First-principles data

With r2SCAN, we obtain for monoclinic IrNiTh2 in P21/m a bulk modulus of 118 GPa.
Calculations on pyrochlore F6Hg2Ni2O with r2SCAN yield a bulk modulus of 119 GPa.
With r²SCAN+rVV10, we obtain for tetragonal CuFSSr in P4/nmm a bulk modulus of 78 GPa.
With r²SCAN+rVV10, we obtain for orthorhombic ordered ZnTe0.8S0.2 in Imm2 a bulk modulus of 56 GPa.
Calculations on tetragonal Rh2WZn in P4/mmm with r2SCAN yield a bulk modulus of 241 GPa.
Calculations on monoclinic Ca3SSe2 in Cc with r²SCAN+rVV10 yield a bulk modulus of 38 GPa.
Calculations on orthorhombic B2Li2S5 in Cmcm with r²SCAN+rVV10 yield a bulk modulus of 23 GPa.
With r2SCAN, we obtain for rhombohedral Li2Si in R-3m a bulk modulus of 34 GPa.